DFT results

[r²SCAN] hexagonal ZnZr4C2S (space group P-6m2, no. 187): CIELAB lightness = 69, colour parameter a* = 4, CIELAB b* (+ yellow, − blue) = -2, C* = 5
[r²SCAN] orthorhombic UCrAgS4 (space group Imma, no. 74): nearest-neighbour bond length d(Cr–S) = 2.46 Å, nearest-neighbour bond length d(Ag–S) = 2.55 Å, nearest-neighbour bond length d(U–S) = 2.68 Å
[r²SCAN+rVV10] orthorhombic ordered Cd0.2Zn0.8Te0.8Se0.2 (space group Imm2, no. 44): elastic stiffness C11 = 88.7 GPa, elastic stiffness C12 = 25.7 GPa, elastic stiffness C13 = 43.0 GPa, elastic stiffness C22 = 88.8 GPa, elastic stiffness C23 = 43.1 GPa, elastic stiffness C33 = 72.2 GPa
[r²SCAN] orthorhombic AuPd3B (space group Amm2, no. 38): spectral width of the hyperbolic regime = 0.00 eV, mean ε2 over 800–2500 nm (interband only, no Drude term) = 23